Task: estimate the PBEsol result for orthorhombic Al2 F8 K1 Rb1 in Cmmm, #65.
Answer: mean distance from Rb to its 8 nearest neighbours 2.881 Å

Task: estimate the PBE result for orthorhombic ordered Rb₀.₅Na₀.₅O₃ in I222, #23.
Answer: mean distance from Rb to its 8 nearest neighbours 3.047 Å

Task: estimate the r²SCAN result for monoclinic As4 Cs1 O8 Rb3 in Pm, #6.
Answer: mean distance from Rb to its 8 nearest neighbours 3.090 Å and mean distance from Cs to its 8 nearest neighbours 3.104 Å